Computed values

[r2SCAN ΔSCF on r2SCAN+rVV10 geometries] Si(100)-(2×1), with one H on each dimer atom, C atom (in CH3; bonded to 3 H, and to Si of the surface; one of 2 alike) of reacted InMe3 (split into CH3In (on Si) and 2 × CH3 (on Si)), coverage 0.85 per nm² (remark: not checked against measurements; other products may be lower): C 1s core-level shift relative to C bonded to 3 H and In in gas-phase InMe3 = -0.42 eV, initial-state part of the C 1s shift (relative to C bonded to 3 H and In in gaseous InMe3) = 0.80 eV, final-state (screening) part of the C 1s shift (relative to C bonded to 3 H and In in gaseous InMe3) = -1.22 eV
[transition-state theory with Eckart tunneling on r2SCAN-D4//ωB97X-D3(BJ)] the gas-phase protolysis BCl3 + NH3 → BCl2NH2 + HCl (remark: the same calculation in ωB97M-V missed its lab check on rates): log10 of the high-pressure-limit rate constant (cm³ molecule⁻¹ s⁻¹) at 100 °C = -14.0, log10 of the high-pressure-limit rate constant (cm³ molecule⁻¹ s⁻¹) at 200 °C = -13.8, log10 of the high-pressure-limit rate constant (cm³ molecule⁻¹ s⁻¹) at 300 °C = -13.6, log10 of the high-pressure-limit rate constant (cm³ molecule⁻¹ s⁻¹) at 400 °C = -13.5
[scalar-relativistic LDA] Pt–Bi pair (neutral atoms, isolated), lowest state found, impact parameter b = 0, vs. Ecm (remark: not checked against measurements): classical turning point at 300 eV = 1.059 Å, classical turning point at 1000 eV = 0.805 Å, classical turning point at 3000 eV = 0.604 Å
[rev-vdW-DF2] atomic Cl on the Si-terminated tetragonal WSi2(112) surface, chlorine coverage of 1.2 nm⁻², most stable position (remark: this method missed its lab check on pure metals): adsorption energy (Cl taken from gaseous HCl minus ½ H2, negative if exothermic) = -1.58 eV
[r²SCAN] B at the fcc Ir Σ9 (114)[11̄0] symmetric tilt GB, solute concentration at the boundary of 1 atom/1.25 nm² (remark: not checked against measurements; the parted cell's thin grains changed as it relaxed): surface binding energy of the solute relative to an interstitial site in bulk Ir, negative for binding, at the most stable site on either fracture surface = -2.39 eV
[transition-state theory on optB88-vdW//r2SCAN+rVV10] clean copper (111) surface, reaction Ru(EtCp)2 → C14H17Ru* + H* (by C-H scission; Ru(EtCp)2 = bis(ethylcyclopentadienyl)ruthenium) at a full inhibitor layer of butylphosphonic acid (bound by BuPO3H2 → PC4H10O3* + ½ H2; 5.4 per nm²), 1.48 nm² supercell, gas pressure 10 Pa (remark: not checked against measurements; a surface atom is drawn up, over an unknown barrier; from a constrained structure, not a true saddle; the final products' energy is unknown; with estimated vibrations): log₁₀ of the net reaction rate per surface site (s⁻¹) at 150 °C, side reactions ignored = -29.3, log₁₀ of the net reaction rate per surface site (s⁻¹) at 250 °C, side reactions ignored = -23.8, log₁₀ of the net reaction rate per surface site (s⁻¹) at 350 °C, side reactions ignored = -20.0
[RPBE on rescaled r2SCAN geometries] titanium (space group P6₃/mmc), B–vacancy complex, B coordinated by 12 Ti, vacancy formation energy included, B from B₂H₆ releasing H₂ (remark: not checked against measurements): energy of solution ΔE_sol (ZPE not included) = 1.06 eV, solution energy with zero-point vibrational energy (ZPVE) evaluated at the r2SCAN level = 0.67 eV
[LDA] polar orthorhombic (Pca21) Hf0.5Zr0.5O2 with Ta on 6.25% of the cation sites and N on 3.12% of the anion sites, stress-free, one quasi-random Hf15Zr15Ta2O62N2 cell: average low-frequency dielectric constant at constant strain = 23.4, static relative permittivity εr along the long axis a at constant strain = 20.7, static dielectric constant along b at fixed strain = 25.7, low-frequency dielectric constant along [001], the polar axis, at constant strain = 23.7